Formula & Case & Functional & Remark & in-plane IR intensity per cell (x + y) [km/mol] \\
\hline
clean Si(001)-2×1 & band of the Si-Si stretch of Si bonded to two Cl and two Si (mixed with the symmetric Si-Cl stretch of Cl bonded to Si; the higher in wavenumber of 2 such; one mode per cell) at the reacting site after the step SiCl2(g) → SiCl2* (at the two atoms of one dimer (bare Si and bare Si)), 2.4 nm² cell & DFT-PBEsol & not checked against measurements; the product may have lower forms; rough, from few k-points & 0.3 \\
amorphous SiO2 with 4.1 OH per nm² & band of the torsion of OH bonded to Si (the higher in wavenumber of 2 such; one mode per cell) at the reacting site after the step O-H* + HfCl4 → O-HfCl3* + HCl, 1.5 nm² cell & DFT-PBEsol & not checked against measurements; one small patch, and a learned potential made the glass; the product may have lower forms; less sure, as it couples to atoms that were held; rough, from few k-points & 5.2 \\